Computed values

Q: What does r2SCAN give for LaMg11Ag (1 1 0) (No. 12) (terminated by Mg over Mg3Ag)?
A: The E_vac − E_F is 3.74 eV.

Task: estimate the r2SCAN result for the (0 0 1) surface plane of brezinaite (Cr3S4) (terminated by S over Cr).
Answer: E_vac − E_F 5.45 eV

Task: estimate the r2SCAN result for the (001) surface of Ba2AgAu3Zn4 (P-4m2) (ending in half a plane of Ba over Zn).
Answer: E_vac − E_F 2.03 eV

Task: estimate the r2SCAN result for SrCu4As2 (0001) (No. 166) (terminated by Cu over Cu and As).
Answer: E_vac − E_F 3.88 eV

Task: estimate the r2SCAN result for the (010) surface of Mn2CoSn3 (Cmmm) (ending in half a plane of CoSn over Sn).
Answer: E_vac − E_F 4.28 eV

Task: estimate the r2SCAN result for Mn3O(PO4)3 (0 0 1) (No. 11) (terminated by a half-occupied layer of O over O, P, MnO2, OP, 3 O, O, 2 Mn, O, 3 O, OP, MnO2, P, O, 2 O, O, 2 O, Mn, P, P, Mn, 2 O, O, 2 O, O, P, MnO2, OP, 3 O, O, 2 Mn, O, 3 O, OP, MnO2, P, O, 2 O and O).
Answer: E_vac − E_F 8.48 eV

Task: estimate the r2SCAN result for Nd10Au3As8O10 (2 1 3) (No. 87) (terminated by As over As and 5 O).
Answer: E_vac − E_F 3.73 eV

Task: estimate the r2SCAN result for RuRhZnSn (1 0 0) (No. 216) (terminated by RuRh over ZnSn).
Answer: E_vac − E_F 4.13 eV

Task: estimate the r2SCAN result for CaCu4In (1 0 0) (No. 216) (terminated by a half-occupied layer of Ca over 2 Cu).
Answer: E_vac − E_F 2.86 eV

Task: estimate the r2SCAN result for Nb2PtGa3 (10-11) (No. 194) (terminated by 2 Ga over Pt).
Answer: E_vac − E_F 4.85 eV

Q: What does r2SCAN give for the (100) surface of ErCoC2 (Amm2) (ending in half a plane of Er over CoC2)?
A: The E_vac − E_F is 2.25 eV.

Task: estimate the r2SCAN result for the (110) surface of V3Co20B6 (Fm-3m) (ending in Co over 4 Co).
Answer: E_vac − E_F 4.62 eV

Task: estimate the r2SCAN result for FeCo3Ga2 (0 0 1) (No. 123) (terminated by a half-occupied layer of Ga over Co and Fe).
Answer: E_vac − E_F 4.47 eV

Task: estimate the r2SCAN result for Zr8Sn (1 0 1) (No. 139) (terminated by a half-occupied layer of Zr over 3 Zr).
Answer: E_vac − E_F 3.64 eV

Q: What does r²SCAN+rVV10 give for the (021) surface of CuTiSn2S5 (Cmc21) (ending in Sn over S)?
A: The E_vac − E_F is 4.12 eV.

Q: What does r²SCAN+rVV10 give for Bi8Te3 (0001) (No. 166) (terminated by Te over Bi)?
A: The E_vac − E_F is 4.52 eV.